First-principles data

compound, space group, method, result, experiment
orthorhombic SnS, Cmcm, r2SCAN+rVV10, formation enthalpy -0.4 eV atom⁻¹, SnS (Pnma): formation enthalpy -100 kJ/mol (298 K)
NaEuPO4, Cmcm, r2SCAN meta-GGA, magnetization 0.83 T, -
rhombohedral Mo₆AgSe₈, R3̄, r2SCAN meta-GGA, interband contribution to ε_2 at 0.5 eV 27; interband contribution to ε_2 at 0.75 eV 10; interband contribution to ε_2 at 1 eV 5.5; interband contribution to ε_2 at 1.25 eV 5.0; interband contribution to ε_2 at 1.5 eV 3.5; interband contribution to ε_2 at 2 eV 11, -
monoclinic SnSr₂SbAs, P2₁/m, r2SCAN+rVV10, hole mass along the b-axis 1.1 m_0; hole band mass in a direction inclined at 14° to [100] 2.6 m_0; hole mass 14° off the ab-plane normal 3.1 m_0, -